Simulation summary

orthorhombic Ba2Gd(CO3)2F3 in Pbcn by DFT-r2SCAN -> me* (DOS) 41 m0, Nc at room temperature 6.5e+21 cm⁻³, energy separation to the next conduction band of the same spin 0.00 eV, energy offset to the CBM of the other spin channel 1.19 eV, valence-band hole effective mass 22 m0, hole DOS mass mdh 16 m0
orthorhombic RbY2Cu3S5 in Cmcm by DFT-r2SCAN -> nearest-neighbour bond length d(Cu–S) 2.28 Å, nearest-neighbour bond length d(Y–S) 2.67 Å, nearest-neighbour bond length d(Rb–S) 3.31 Å